Computed values

trigonal BaSr<sub>3</sub>Be<sub>4</sub>Si<sub>4</sub> (space group P-3m1, No. 164), (11-28) surface by r²SCAN -> surface formation energy 0.9 J/m^2
rhombohedral TlLaSe<sub>2</sub> (space group R-3m, No. 166), (0001) surface, another cut by r²SCAN (remark: may be polar) -> surface formation energy 0.7 J/m^2
tetragonal Zn<sub>2</sub>Ge<sub>5</sub>N<sub>8</sub> (space group P-42m, No. 111), (113) surface by r²SCAN (remark: may be polar) -> surface formation energy 1.8 J/m^2
rhombohedral Ge<sub>2</sub>Te<sub>3</sub> (space group R-3m, No. 166), (0001) surface by r2SCAN+rVV10 -> surface formation energy 0.2 J/m^2
uvarovite garnet Ca<sub>3</sub>Cr<sub>2</sub>Si<sub>3</sub>O<sub>12</sub>, (100) surface by r²SCAN (remark: may be polar) -> surface formation energy 1.7 J/m^2
tetragonal CaNd<sub>3</sub>Te<sub>4</sub> (space group I4/mmm, No. 139), (100) surface by r²SCAN -> surface formation energy 0.4 J/m^2
rhombohedral TiTaReOs (space group R-3m, No. 166), (01-15) surface by r²SCAN -> surface formation energy 3.5 J/m^2
cubic Sc<sub>3</sub>MgN (space group Pm-3m, No. 221), (310) surface by r²SCAN -> surface formation energy 1.6 J/m^2
hexagonal Na<sub>2</sub>In<sub>3</sub>Ge<sub>3</sub> (space group P6<sub>3</sub>cm, No. 185), (10-12) surface by r²SCAN -> surface formation energy 0.5 J/m^2
SrRu2O6 (space group P-31m), (10-11) surface by r²SCAN -> surface formation energy 0.9 J/m^2
monoclinic Y<sub>2</sub>Sc<sub>4</sub>SiS<sub>5</sub> (space group C2/m, No. 12), (10-1) surface by GGA-PBEsol -> surface formation energy 0.7 J/m^2
rhombohedral LaCuO<sub>3</sub> (space group R-3c, No. 167), (10-14) surface by r²SCAN -> surface formation energy 1.2 J/m^2
trigonal K<sub>2</sub>H (space group P-3m1, No. 164), (01-11) surface by r²SCAN -> surface formation energy 0.1 J/m^2
OF2 (space group Aea2), (211) surface by r2SCAN+rVV10 -> surface formation energy 0.1 J/m^2
trigonal Zr<sub>2</sub>CS<sub>2</sub> (space group P-3m1, No. 164), (0001) surface by r2SCAN+rVV10 -> surface formation energy 0.2 J/m^2
tetragonal KCu<sub>4</sub>Se<sub>3</sub> (space group P4/mmm, No. 123), (102) surface by r²SCAN -> surface formation energy 0.2 J/m^2
trigonal MgAs<sub>2</sub>Cl<sub>2</sub> (space group P-3m1, No. 164), (10-15) surface by r2SCAN+rVV10 -> surface formation energy 0.5 J/m^2
tetragonal Mg<sub>2</sub>SnGeSb<sub>4</sub> (space group I-4, No. 82), (132) surface by r²SCAN (remark: may be polar) -> surface formation energy 0.6 J/m^2
hexagonal GaS, (0001) surface by r2SCAN+rVV10 -> surface formation energy 0.1 J/m^2
hexagonal Ni<sub>4</sub>SiB (space group P-6, No. 174), (11-20) surface, no spin by r²SCAN -> surface formation energy 2.3 J/m^2
orthorhombic BaPbS<sub>3</sub> (space group Pnma, No. 62), (015) surface by r²SCAN (remark: perhaps lowered by a distortion) -> surface formation energy 0.2 J/m^2
rhombohedral NiTe (space group R3m, No. 160), (11-20) surface, no spin by r²SCAN -> surface formation energy 0.5 J/m^2
AlSi2C2N (space group R3m), (10-11) surface by r²SCAN (remark: may be polar) -> surface formation energy 3.4 J/m^2
cubic Sr<sub>6</sub>Mg<sub>23</sub>Cd (space group Fm-3m, No. 225), (210) surface by r²SCAN (remark: perhaps lowered by a distortion) -> surface formation energy 0.7 J/m^2
Hg2Sn (space group P-3m1), (01-13) surface by r2SCAN+rVV10 (remark: perhaps lowered by a distortion) -> surface formation energy 0.5 J/m^2
orthorhombic SnWO<sub>4</sub>, (121) surface by r²SCAN -> surface formation energy 0.4 J/m^2
L21 Ru<sub>2</sub>TiAl, (110) surface by r²SCAN -> surface formation energy 2.5 J/m^2
orthorhombic Co<sub>2</sub>NiPt (space group Cmcm, No. 63), (010) surface by r²SCAN -> surface formation energy 2.1 J/m^2
NaCdSb (space group Pbca), (001) surface by r²SCAN -> surface formation energy 0.3 J/m^2
orthorhombic Ag<sub>2</sub>S<sub>3</sub> (space group Fdd2, No. 43), (120) surface by r2SCAN+rVV10 (remark: may be polar) -> surface formation energy 0.4 J/m^2
TlHg2Cl5 (space group P21/m), (111) surface by r2SCAN+rVV10 -> surface formation energy 0.2 J/m^2
Ir2Pt6BeSi3 (space group P-4m2), (114) surface by r²SCAN -> surface formation energy 2.1 J/m^2